Computed values

| formula | symmetry | system | method | computed electronic band gap [eV] |
|---|---|---|---|---|
| TeSe2 | C2 | -2% uniaxial strain along [010] | TASK | 1.41 |